Computed values

crystal & space group & case & method & remark & solution enthalpy referenced to the pure solute element [eV] \\
\hline
Au2Ag & Immm & tin dissolved at low concentration & r2SCAN & it replaces Ag; with a chemical potential of -0.12 eV for the replaced atom & 0.16 \\
L12 TiAl3 & Pm-3m & dilute Ag solute & r2SCAN & it replaces Al; with a chemical potential of -0.22 eV for the replaced atom & -0.31 \\
silver subfluoride (Ag2F) & P-3m1 & silicon dissolved at low concentration & r2SCAN & it replaces Ag; with a chemical potential of -0.2 eV for the replaced atom & -1.01 \\
PdHf2Sb3 & P-4m2 & tungsten dissolved at low concentration & r2SCAN & it replaces Hf; with a chemical potential of -1.07 eV for the replaced atom & 1.49 \\